According to HSE, Cu$_{2}$NiSn$_{3}$ (No. 65) has a volume of 18 Å³ per atom.
At the r2SCAN-L level, RuPtAgAl (No. 216) shows a net magnetic moment of 0.2 μB per atom.
At the SCAN+rVV10 level, Al$_{2}$SiO$_{5}$ (No. 63) (fixed Al$_{2}$TiO$_{5}$ cell) shows a mean electron effective mass of 0.38 electron masses.
According to PET-MAD-S 1.6 (machine-learned potential), In$_{4}$Ga$_{2}$P$_{5}$As (No. 156) has a bulk modulus of 66 GPa.
According to vdW-DF-cx, Ba$_{6}$MgLi (No. 139) has a density of states within about 0.2 eV of the Fermi level of 1.474 states/eV per atom.
According to optPBE-vdW, NbAg$_{2}$ (No. 191) has a density of states within about 0.2 eV of the Fermi level of 0.352 states/eV per atom and a mean Fermi velocity of 4.465 10⁵ m/s.
According to r²SCAN, MnFe$_{5}$CoGe (No. 10) (biaxially strained by +1% in the (100) plane) has a spin polarisation near the Fermi level of -28.74 %, a largest spin moment on one atom of 2.953 μB, an energy relative to the unstrained cell of 2.632 meV/atom and a mean in-plane stress, positive in tension of 3.520 GPa.
According to GGA-PBEsol, ZrTiS$_{2}$ (No. 51) has a density of states within about 0.2 eV of the Fermi level of 0.470 states/eV per atom.
At the GGA-PBEsol level, InLiS (No. 166) shows a calculated band gap of 0.0 eV.
According to BEEF-vdW, SeO$_{2}$ (selenium(IV) oxide) (No. 141) has a calculated band gap of 0.5 eV.
At the r²SCAN level, CdSnAsP (No. 1) shows a formation energy of -0.2 eV per atom.
At the PET-OMat-S (machine-learned potential) level, TaTi$_{2}$C$_{2}$ (No. 194) shows a volume of 13 Å³ per atom.
At the MACE-MPA-0 (machine-learned potential) level, Ta$_{8}$Ru$_{3}$Mg (No. 123) shows a formation energy of -0.1 eV per atom.
According to HSE06+D3(BJ), C$_{10}$H$_{10}$F$_{6}$IN$_{2}$P (No. 12) (remark: doubtful) has a mean electron effective mass of 2.29 electron masses.
At the HSE level, La$_{4}$ZnCd$_{2}$HgSi$_{4}$ (No. 5) (6 GPa) shows a density of states within about 0.4 eV of the Fermi level of 0.458 states/eV per atom.
At the GGA-PBEsol level, BiAs$_{3}$Se$_{6}$ (No. 11) (biaxially strained by +0.75% in the (001) plane) shows a calculated smallest direct gap of 0.698 eV.